Calculated properties

Compound	Symmetry	System	Method	Result
Ca2PdAu	P21/m	(010) surface plane, 8.9-Å-thick slab	MS0	electronic density of states near the Fermi level (within about 0.2 eV) 0.462 states/eV per atom
Rh2CuAl3	P4/mmm	-	HISS	electronic density of states near the Fermi level (within about 0.2 eV) 0.169 states/eV per atom
Y3Ni2CuAl3	-	(10-10)-oriented film, film thickness ~12 Å, plane indexed on the ordered lattice, Sc replacing the outermost Y atoms	DFT (r2SCAN)	electronic density of states near the Fermi level (within about 0.2 eV) 0.752 states/eV per atom
YHfPt4Ga2	P-6m2	(11-20) surface plane, 10.7-Å-thick slab	HISS	electronic density of states near the Fermi level (within about 0.2 eV) 0.465 states/eV per atom
ScHCl	R-3m	-	DFT (r2SCAN)	electronic density of states near the Fermi level (within about 0.2 eV) 0.197 states/eV per atom
MnCoS2	P-4m2	-	HSE06+D3(BJ)	electronic density of states near the Fermi level (within about 0.2 eV) 0.179 states/eV per atom; avg. Fermi velocity v_F 5.853 10⁵ m/s
Hf2CSe MAX phase	-	-	DFT (r2SCAN)	electronic density of states near the Fermi level (within about 0.2 eV) 0.168 states/eV per atom
TaMo3	P4/nmm	-	SCAN+rVV10	electronic density of states near the Fermi level (within about 0.2 eV) 0.399 states/eV per atom
Mg3Ir2Ag	-	(110) film, about 11 Å thick (on the ordered crystal's own axes)	DFT (r2SCAN)	electronic density of states near the Fermi level (within about 0.2 eV) 0.384 states/eV per atom
Mg3YCu3	P63/m	(0001) surface plane, 8.7-Å-thick slab	DFT (PBEsol)	electronic density of states near the Fermi level (within about 0.2 eV) 0.599 states/eV per atom
Zr3Mn2Zn	P4/mmm	(110) surface plane, 9.0-Å-thick slab	DFT (PBEsol)	electronic density of states near the Fermi level (within about 0.2 eV) 1.140 states/eV per atom; near-E_F spin polarization -44.47 %; highest spin magnetic moment among all atomic sites 2.183 Bohr magnetons
ZrNb3C3	R3m	(11-20) surface plane, 7.9-Å-thick slab	hybrid DFT (HSE06)	electronic density of states near the Fermi level (within about 0.2 eV) 0.483 states/eV per atom
Ti2V4W3	P-3m1	(10-10) surface plane, 11.3-Å-thick slab	r2SCAN+D3(BJ)	electronic density of states near the Fermi level (within about 0.2 eV) 1.428 states/eV per atom
Ag2Cu3	P4/nmm	(001) surface plane, 16.4-Å-thick slab	DFT (r2SCAN)	electronic density of states near the Fermi level (within about 0.2 eV) 0.286 states/eV per atom
Mg4Zn3	P63/m	(0001) surface plane, 9.2-Å-thick slab	optB88-vdW	electronic density of states near the Fermi level (within about 0.2 eV) 0.340 states/eV per atom
ScAu	Pm-3m	(110) surface, 19.0 Å film	DFT (PBEsol)	electronic density of states near the Fermi level (within about 0.2 eV) 0.851 states/eV per atom
Zr3TiAs4	P3m1	(11-20) surface, 9.3 Å film	r2SCAN+SOC	electronic density of states near the Fermi level (within about 0.2 eV) 0.570 states/eV per atom
TiPd3	I4/mmm	-	DFT (r2SCAN)	electronic density of states near the Fermi level (within about 0.2 eV) 0.463 states/eV per atom; avg. Fermi velocity v_F 3.884 10⁵ m/s
TiW4	I4/m	(110) surface plane, 5.0-Å-thick slab	r2SCAN+rVV10	electronic density of states near the Fermi level (within about 0.2 eV) 0.871 states/eV per atom
Ti2Rh3Cu	P-3m1	(10-10) surface plane, 3.7-Å-thick slab	rev-vdW-DF2	electronic density of states near the Fermi level (within about 0.2 eV) 0.959 states/eV per atom
Ba2Pt3	-	(110)-oriented film, approx. thickness 7 Å, Ni instead of the outermost Pt	rev-vdW-DF2	electronic density of states near the Fermi level (within about 0.2 eV) 0.562 states/eV per atom
Ni3Si	Pm-3m	(311) surface, 5.2 Å film	DFT (LDA)	electronic density of states near the Fermi level (within about 0.2 eV) 0.891 states/eV per atom
CoAgAl2	I-4m2	(100) surface, 11.0 Å film	vdW-DF-cx	electronic density of states near the Fermi level (within about 0.2 eV) 0.382 states/eV per atom
NbW3Mo8	Cmmm	(010) surface plane, 14.1-Å-thick slab	hybrid DFT (HSE06)	electronic density of states near the Fermi level (within about 0.2 eV) 0.570 states/eV per atom